Simulation summary

Compound & Symmetry & Method & Result \\
\hline
rhombohedral Zn5Be2S7 & R3m, no. 160 & PBEsol+D4 & volume 17.5 Å³/atom \\
orthorhombic NiMnCu4Ge2S8 & Amm2, no. 38 & DFT-PBEsol & net magnetic moment μ 0.34 μ_B/atom \\